Compound  Space group  Theory  Remark  Formation energy [eV/atom]
orthorhombic Ge2HfPt  Pmn21  r2SCAN meta-GGA  doubtful: it includes the strain energy of another functional's geometry  -0.51